Simulation summary

| Formula | Symmetry | System | Theory | Result | observed |
|---|---|---|---|---|---|
| InAlO3 | I4/mcm | - | PBEsol | min. optical phonon freq. at Γ (imag. as negative) -274.5 cm^-1 | - |
| W2SSe3 | Pmn21 | -2.25% biaxial strain in the (001) plane | PBE+D3(BJ) | min. optical phonon freq. at Γ (imag. as negative) 27.88 cm^-1 | - |
| Th3Si2 | P4/mbm, No. 127 | -1% (100) biaxial strain | PBEsol | min. optical phonon freq. at Γ (imag. as negative) 64.94 cm^-1 | - |
| fluorite-type AuGa2 | - | - | r²SCAN+D3(BJ) | min. optical phonon freq. at Γ (imag. as negative) 147.9 cm^-1 | - |
| sulvanite-type copper tantalum selenide | - | - | r²SCAN+D3(BJ) | min. optical phonon freq. at Γ (imag. as negative) 73.95 cm^-1; relative permittivity εr (electronic contribution, averaged over directions) 6.831; isotropically averaged refractive index n(λ → ∞) 2.614; birefringence n∥ − n⊥ relative to the optic axis 0.000 | - |
| TaFeSb | F-43m, No. 216 | with the lattice vectors of VFeSb | PBEsol | min. optical phonon freq. at Γ (imag. as negative) 214.6 cm^-1 | - |
| SnSi2Ge3 | I-4m2 | - | r²SCAN | min. optical phonon freq. at Γ (imag. as negative) 68.53 cm^-1 | - |
| zinc monosulfide | P6_3mc, No. 186 | with the lattice vectors of ZnSe | PBE | min. optical phonon freq. at Γ (imag. as negative) 71.67 cm^-1; relative permittivity εr (electronic contribution, averaged over directions) 6.129 | unstrained ZnS (phase not stated): electronic permittivity = 5.13 (single crystal, square of refractive index extrapolated to long wavelength, prism refraction) |
| Li2AuGe | F-43m, No. 216 | - | PBE+D3(BJ) | min. optical phonon freq. at Γ (imag. as negative) 137.2 cm^-1 | - |
| AuAg2Sn | Fm-3m, No. 225 | - | PBEsol | min. optical phonon freq. at Γ (imag. as negative) 84.22 cm^-1 | - |
| YPaO4 | I41/amd | - | MACE-MPA-0+D3(BJ) (machine-learned potential) | min. optical phonon freq. at Γ (imag. as negative) 133.7 cm^-1 | - |
| TaNb3VN5 | R3m | - | PET-MAD-S 1.6 (machine-learned potential) | min. optical phonon freq. at Γ (imag. as negative) 52.47 cm^-1 | - |
| Na2TaNbO6 | P4mm | - | SevenNet-l3i5+D3(BJ) (machine-learned potential) | min. optical phonon freq. at Γ (imag. as negative) -76.69 cm^-1 | - |
| hcp Cu | P63/mmc | +2% biaxial strain in the (0001) plane, other dimensions held | PBE | min. optical phonon freq. at Γ (imag. as negative) 101.9 cm^-1 | - |
| InGaTe2 | - | sheet | LDA | min. optical phonon freq. at Γ (imag. as negative) 36.02 cm^-1 | - |
| B20 iron monosilicide | - | +2% (111) biaxial strain | PET-MAD-S 1.6 (machine-learned potential) | min. optical phonon freq. at Γ (imag. as negative) 198.4 cm^-1 | - |